Calculated properties

BaGa [I4/mmm], (100) surface, 11.0 Å thick by rVV10+SOC -> electron work function 3.32 eV